At the r²SCAN level, an O atom (bonded to 3 In and 1 Zn; 3.42 Å from the defect) at an O vacancy holding one H (charge -1; as H on metal; the missing O was bonded to 2 Ga and 1 Zn; nearest metals Ga at 1.6 Å, Zn at 1.6 Å, Ga at 1.9 Å, Zn at 3.6 Å and Ga at 3.8 Å) in amorphous InGaZnO4 (remark: not checked against measurements; a learned potential made the glass; metals trap two of the electrons, and in HSE06 such forms are almost never as stable as charge +1; includes a lasting rearrangement of the glass; without the cell's charged background, about 0.2 eV higher per unit of positive charge; with the core hole its sign may differ) shows an initial-state O 1s binding-energy shift (relative to its element's mean in the defect-free film) of 0.21 eV and an initial-state O 1s binding-energy shift (relative to the same atom without the defect) of -0.09 eV.